DFT results

Ag2HgGeTe4 (space group I-4), +0.75% biaxial strain in the (001) plane | SG4 | energy difference ΔE with respect to the unstrained lattice: 0.345 meV/atom | average in-plane stress (tensile positive): 0.272 GPa
MgZnO2 (space group P-4m2), -4.5% biaxial strain parallel to (001), zero out-of-plane strain | PET-OMat-S (machine-learned potential) | energy difference ΔE with respect to the unstrained lattice: 44.64 meV/atom | average in-plane stress (tensile positive): -14.17 GPa
InAl2NAs2 (space group P3m1), biaxially strained by -3% in the (0001) plane | DFT (PBEsol) | energy difference ΔE with respect to the unstrained lattice: 20.29 meV/atom | average in-plane stress (tensile positive): -5.343 GPa
Li2AlIrO4 (space group P2/m), +2% biaxial strain parallel to (100), zero out-of-plane strain | r2SCAN+SOC | energy difference ΔE with respect to the unstrained lattice: 9.849 meV/atom | average in-plane stress (tensile positive): 8.473 GPa
Ni2Ga2Al (space group P-3m1), biaxially strained by -0.5% in the (0001) plane | PET-OMAD-S (machine-learned potential) | energy difference ΔE with respect to the unstrained lattice: 0.565 meV/atom | average in-plane stress (tensile positive): -1.348 GPa
MgRuGa (space group Pmmm), +2.4% biaxial strain in the (100) plane | MACE-MPA-0 (machine-learned potential) | energy difference ΔE with respect to the unstrained lattice: 7.846 meV/atom | average in-plane stress (tensile positive): 2.795 GPa
Ta3P5 (space group Cmcm), biaxially strained by +3% in the (010) plane | PET-MAD-S 1.6 (machine-learned potential) | energy difference ΔE with respect to the unstrained lattice: 18.48 meV/atom | average in-plane stress (tensile positive): 5.346 GPa
tetragonal silicon disulfide, +1.6% biaxial strain parallel to (001), zero out-of-plane strain | MS-PBEl | energy difference ΔE with respect to the unstrained lattice: 1.576 meV/atom | average in-plane stress (tensile positive): 0.760 GPa
zinc-blende SiGe (space group F-43m), biaxially strained by +1% in the (110) plane | DFT (r2SCAN) | energy difference ΔE with respect to the unstrained lattice: 2.490 meV/atom | average in-plane stress (tensile positive): 1.945 GPa
Cd5ZnSeS3Te2 (space group Cm), -2% biaxial strain in the (010) plane | Stillinger-Weber (force field) | energy difference ΔE with respect to the unstrained lattice: 7.628 meV/atom | average in-plane stress (tensile positive): -2.271 GPa
HZO (HfZrO4) (space group Pc), biaxially strained by +1% in the (001) plane | DFT (PBEsol) | energy difference ΔE with respect to the unstrained lattice: 2.934 meV/atom | average in-plane stress (tensile positive): 4.223 GPa
Sr2PtAl (space group R3m), uniaxial strain ∥ [11-20]: +2% | optB88-vdW (remark: doubtful) | energy difference ΔE with respect to the unstrained lattice: 1.041 meV/atom
Ba3CaTa2O9 (space group P-3m1), +4.5% shear strain between [1-100] and [11-20] | BEEF-vdW | energy difference ΔE with respect to the unstrained lattice: 7.234 meV/atom | shear stress σ_s: 3.382 GPa
scandium iodide (ScI3) (space group R-3), biaxially strained by -3% in the (0001) plane | PET-OMat-S+D3(BJ) (machine-learned potential) | energy difference ΔE with respect to the unstrained lattice: 10.31 meV/atom | average in-plane stress (tensile positive): -1.543 GPa
cesium hexabromotungstate(V) (CsWBr6) (space group R-3m), +4.5% biaxial strain parallel to (0001), zero out-of-plane strain | hybrid DFT (HSE06) | energy difference ΔE with respect to the unstrained lattice: 3.781 meV/atom | average in-plane stress (tensile positive): 0.236 GPa
In2Ga2SSe3 (space group Pm), -3% biaxial strain parallel to (001), zero out-of-plane strain | rVV10 | energy difference ΔE with respect to the unstrained lattice: 15.31 meV/atom | average in-plane stress (tensile positive): -3.215 GPa